HSE06 gives interstitial gallium (Ga$_{\mathrm{i}}$) in monoclinic InGaZnO$_4$ (space group P2/m) (Ga and Zn ordered in rows, charge +2, spin 1/2, about Cs symmetry, nucleus: Zn with 5 O at 1.93 to 2.14 Å, 4.81 Å from the atom with the most spin, mean of 2 alike) (remark: this charge is never the stable one; the isotropic part lacks core polarization) a principal component of A(⁶⁷Zn) with the smallest absolute value of 7.33 MHz, a principal component of A(⁶⁷Zn) with the second-largest absolute value of 7.48 MHz and a ⁶⁷Zn principal hyperfine coupling constant (largest in magnitude) of 8.21 MHz.